Simulation summary

When Sn_In (site 2 of 2) in In₂ScGaO₆ (R3) (substituted fraction x = 1/8) is calculated with DFT (LDA) (remark: doubtful: it includes the strain energy of another functional's geometry), the substitution energy is 1.20 eV.
When Si_Bi in Ba₂BiTaO₆ (R-3) (substituted fraction x = 1/4) is calculated with DFT-PBE (remark: doubtful), the substitution energy is -1.65 eV.
When Ga_Si (site 1 of 3) in ordered W₀.₇₅Mo₀.₂₅Si₂ (C2/m) (substituted fraction x = 1/24) is calculated with PET-OMat-S (machine-learned potential), the substitution energy is 0.65 eV.
When N substituting for C in Al2CS (R3m) (1 in 7) is calculated with PET-MAD-S 1.6+D3(BJ) (machine-learned potential), the substitution energy is -2.32 eV.
When Sn_Tl (next to 1 As and 3 P) in TlAlPAs (R3m) (substituted fraction x = 1/8) is calculated with DFT-PBE (remark: doubtful), the substitution energy is -0.19 eV.
We ran revPBE on Al_Si in ordered Sn₀.₁Si₀.₄Ge₀.₅ (I-4) (substituted fraction x = 1/12) (remark: doubtful: it includes the strain energy of another functional's geometry) and found that its substitution energy is 0.27 eV.
When Cl substituting for Se (site 2 of 7) in TiPt3SSe7 (Pm) (1 in 14) is calculated with PBE+D3(BJ), the substitution energy is 0.55 eV.
When C_N (site 1 of 3) in Sc₄AlInN₆ (C2) (substituted fraction x = 1/24) is calculated with MACE-MPA-0 (machine-learned potential), the substitution energy is 2.99 eV.
When Ag_Zn (site 1 of 2) in Pb₂ZnO₃ (P4mm) (substituted fraction x = 1/4) is calculated with PET-OMat-S (machine-learned potential) (remark: doubtful: it includes the strain energy of another functional's geometry), the substitution energy is 2.18 eV.
We ran DFT-PBE on Zr_Hf in HfMoCN (P3m1) (substituted fraction x = 1/9) (remark: doubtful: it includes the strain energy of another functional's geometry) and found that its substitution energy is 0.10 eV.
We ran SevenNet-0 (machine-learned potential) on In_Cu (site 2 of 2) in MgCuO₂ (P2₁/m) (substituted fraction x = 1/8) and found that its substitution energy is -1.65 eV.
We ran DFT-r2SCAN on Ag_Pt in Pt₃TeSe₅ (P31m) (substituted fraction x = 1/9) (remark: doubtful: it includes the strain energy of another functional's geometry) and found that its substitution energy is 1.49 eV.
When Pd_Ag (site 2 of 2) in Ag₃Cu₃Sn₂ (Pmm2) (biaxially strained by -0.75% in the ordered crystal's own (100) plane, 1 out of 12) is calculated with DFT-PBE (remark: doubtful: it includes the strain energy of another functional's geometry), the substitution energy is -0.94 eV.
When Al_Mn in H₄FeMnO₄ (P2/m) (substituted fraction x = 1/4) is calculated with rVV10 (remark: not the ground state), the substitution energy is -2.79 eV.
We ran RPBE on Bi_Te (site 3 of 6) in Hg₂ZnTe₃ (P1) (substituted fraction x = 1/12) and found that its substitution energy is 1.50 eV.
We ran DFT-PBEsol on Cl substituting for N (site 1 of 3) in Zr4CN3 (P2/m) (1 in 12) and found that its substitution energy is 2.98 eV.
We ran DFT (LDA) on Pb_In (next to 1 In and 3 Se) in In₃GaTe₂Se₂ (P3m1) (substituted fraction x = 1/12) and found that its substitution energy is 1.10 eV.
We ran r2SCAN+D3(BJ) on Ga_Sn in CdI2-type SnSe₂ (substituted fraction x = 1/9) (remark: doubtful: it includes the strain energy of another functional's geometry) and found that its substitution energy is 0.89 eV.
When Se substituting for N (site 6 of 6) in In2GaAl3N6 (P3m1) (1 in 18) is calculated with DFT (LDA) (remark: doubtful: it includes the strain energy of another functional's geometry), the substitution energy is 3.10 eV.
When Sn substituting for Sb (next to 1 Ga and 3 In) in Ga2InAsSb2 (P3m1) (1 in 8) is calculated with DFT-r2SCAN (remark: doubtful: it includes the strain energy of another functional's geometry), the substitution energy is 0.67 eV.
We ran MACE-MPA-0+D3(BJ) (machine-learned potential) on N_O (next to 1 Ge and 2 Sn) in ordered Sn₀.₅Ge₀.₅O₂ (P2/c) (substituted fraction x = 1/16) and found that its substitution energy is 4.39 eV.
When Sb_Si (site 2 of 2) in SnSi₂N₄ (P2₁/m) (substituted fraction x = 1/8) is calculated with SCAN (remark: doubtful: it includes the strain energy of another functional's geometry), the substitution energy is 6.19 eV.
We ran WC on P_Se in Mg₃S₂Se (P-3m1) (substituted fraction x = 1/4) (remark: doubtful: it includes the strain energy of another functional's geometry) and found that its substitution energy is 2.44 eV.
We ran rVV10 on Bi_W in ordered W₀.₅Mo₀.₅Te₂ (P2₁/m) (substituted fraction x = 1/4) and found that its substitution energy is 1.84 eV.